DFT results

DFT (PBE) gives HfN$_{2}$W (P$\bar{6}$m2, no. 187) (-1.6% axial strain in the [0001] direction) a density of states N(E) averaged over approximately E$_{F}$ ± 0.2 eV of 0.353 states/eV per atom, an energy difference ΔE with respect to the unstrained lattice of 2.951 meV/atom and a σ (uniaxial, tension positive) of -5.094 GPa.